Q: What does DFT (r2SCAN) give for HfFe₂Si₂ [Pbcm]?
A: The 44 component of the elastic stiffness tensor in Voigt notation is 103 GPa, the 55 component of the elastic stiffness tensor in Voigt notation is 63.8 GPa and the 66 component of the elastic stiffness tensor in Voigt notation is 100 GPa.

Task: estimate the DFT (r2SCAN) result for Pd3Ga [I4/mcm].
Answer: electric field gradient Vzz at Ga -4.44 ×10²¹ V/m², electric field gradient asymmetry η at the gallium nucleus 0.00, magnitude of e²qQ/h at the Ga site 18.3 MHz and highest ν_NQR(Ga) 9.17 MHz

Task: estimate the DFT (r2SCAN) result for Rh3AuZn4 [Pmmm].
Answer: mean Bader atomic volume of rhodium 16.5 Å^3, mean Bader atomic volume of gold 18.3 Å^3 and mean Bader atomic volume of zinc 10.6 Å^3

Q: What does DFT (r2SCAN) give for Pd₄Zn₈In [Pmm2]?
A: The n(In 5p) per atom summed over filled states is 2.5 and the DOS-weighted average of E − EF over occupied In 5p states is -3.42 eV.

Q: What does r2SCAN+U give for Rb3Co2F9 [C2]?
A: The AFM ordering temperature (TN) is 73 K, the MFA critical temperature Tc is 190 K, the Curie–Weiss temperature is -202 K, the bandwidth of spin-wave excitations is 24 meV, the maximum spin wave speed c_max is 8.8 km s⁻¹ and the lowest magnon velocity is 1.3 km s⁻¹.

Task: estimate the hybrid DFT (HSE06) result for K₃VSi₂O₇ [Cmcm].
Answer: computed direct gap Eg^dir 3.10 eV

Task: estimate the DFT (r2SCAN) result for CaLaAu2Zn2 [P-3m1].
Answer: magnitude of e²qQ/h at the La site 28.6 MHz, highest ν_NQR(La) 6.12 MHz, electric field gradient Vzz at Zn 9.78 ×10²¹ V/m², electric field gradient asymmetry η at the zinc nucleus 0.00, magnitude of e²qQ/h at the Zn site 28.8 MHz and highest ν_NQR(Zn) 8.65 MHz

Q: What does DFT (r2SCAN) give for SmRu3B2 [P6/mmm]?
A: The abs. cross section per particle volume (small sphere in water, 400–700 nm) is 16 μm²/μm³ and the abs. cross section per particle volume (small sphere in water, 700–1350 nm) is 4.9 μm²/μm³.

Q: What does r2SCAN+rVV10 give for C₆H₁₄ClEuN₁₀O₇ [P1̄]?
A: The electric field gradient Vzz at Cl is -1.32 ×10²¹ V/m², the electric field gradient asymmetry η at the chlorine nucleus is 0.87, the magnitude of e²qQ/h at the Cl site is 2.62 MHz and the highest ν_NQR(Cl) is 1.46 MHz.

Q: What does DFT (r2SCAN) give for CaLaZnSi₃ [Fmmm]?
A: The average imaginary part of the interband relative permittivity (800–2500 nm) is 31.

Task: estimate the DFT (r2SCAN) result for Ba₈Au₃ [R3̄].
Answer: Ba–Au nearest-neighbor distance 3.26 Å

Q: What does DFT (r2SCAN) give for Sr₂Mg₄Pt₃ [P6̄2m]?
A: The E_form is -0.78 eV/atom.

Task: estimate the DFT (r2SCAN) result for Sc₄MgIr₅ [P4/mmm].
Answer: ε2^inter(0.5 eV) 49, ε2^inter(0.75 eV) 53, ε2^inter(1 eV) 59, ε2^inter(1.25 eV) 34, ε2^inter(1.5 eV) 25 and ε2^inter(2 eV) 13

Q: What does r2SCAN+rVV10 give for La₄GaBiO [Cmcm]?
A: The n(La 5d) per atom summed over filled states is 1.9, the DOS-weighted average of E − EF over occupied La 5d states is -1.97 eV, the n(La 4f) per atom summed over filled states is 0.2, the DOS-weighted average of E − EF over occupied La 4f states is -2.12 eV, the n(Ga 4s) per atom summed over filled states is 1.3 and the DOS-weighted average of E − EF over occupied Ga 4s states is -5.69 eV.

Q: What does r2SCAN+U shifted to the HSE06 gap give for WMoF6 [R-3]?
A: The ordinary refractive index at 589 nm is 1.70 and the index of refraction along c at a wavelength of 589 nm is 1.73.

Q: What does DFT (r2SCAN) give for CsY₂Ag₃S₅ [Cmcm]?
A: The conduction-band effective mass is 0.31 m0.

Task: estimate the r2SCAN+rVV10 result for Ce₂Th₂Te₇ [Cm].
Answer: mean Bader atomic volume of cerium 22.3 Å^3, mean Bader atomic volume of thorium 23.7 Å^3 and mean Bader atomic volume of tellurium 38.2 Å^3

Q: What does DFT (r2SCAN) give for RbSb(AsO₄)₂ [R3̄]?
A: The effective hole mass parallel to the ab plane is 6.4 m0 and the m*h,∥c is 2.5 m0.

Q: What does DFT (r2SCAN) give for AgIn(SeO₃)₂ [Pnma]?
A: The E_form is -1.02 eV/atom.

Task: estimate the DFT (r2SCAN) result for Y₃Rh₂Ga₄ [C2/m].
Answer: Rh–Ga nearest-neighbor distance 2.52 Å, Y–Rh nearest-neighbor distance 2.95 Å and Y–Ga nearest-neighbor distance 2.98 Å

Q: What does r2SCAN+rVV10 give for Rb₄Au₆Se₃S₂ [P31m]?
A: The Au–S nearest-neighbor distance is 2.32 Å, the Au–Se nearest-neighbor distance is 2.43 Å, the Rb–S nearest-neighbor distance is 3.33 Å and the Rb–Se nearest-neighbor distance is 3.47 Å.

Task: estimate the DFT (r2SCAN) result for η-Hf3N2 [R-3m].
Answer: average Bader charge of N -1.96 e

Task: estimate the r2SCAN+U result for CuPt2RhO6 [Cmmm].
Answer: wavelength of the reflectance dip 700 nm and dip reflectance 29 %

Task: estimate the r2SCAN+rVV10 result for Hg2CdBr6 [C2/m].
Answer: computed Eg^dir (with SOC) 2.49 eV